DFT results

| crystal | space group | case | theory | remark | result |
|---|---|---|---|---|---|
| m-hafnium oxide | - | fluorine interstitial paired with strontium substituting for hafnium | HSE06 | Sr_Hf–F_i can rearrange into a lower defect | net spin moment at charge -3 0 μ_B |
| ordered Hf0.5Zr0.5O2 | Pc, No. 7 | scandium substituting for hafnium paired with lanthanum substituting for hafnium, an ordered alloy | HSE06 | the host may rearrange around La_Hf–Sc_Hf(0) | net spin moment at charge 0 0 μ_B |
| 4H-silicon carbide | P63mc, No. 186 | titanium substituting for silicon paired with beryllium substituting for silicon | HSE06 | - | net spin moment at charge -1 1 μ_B; net spin moment at charge -2 0 μ_B |
| wurtzite ZnO | P63mc | Ag on Zn's site next to In on Zn's site | HSE06 | - | net spin moment at charge +1 1 μ_B; net spin moment at charge 0 0 μ_B |